First-principles data

At the SevenNet-l3i5 (machine-learned potential) level, Pt₃ZnSb₂ (Cmcm, #63) shows a K0 of 106 GPa. According to r²SCAN, HfWO4 (Cmmm) has a heat of formation of -2.75 eV/atom.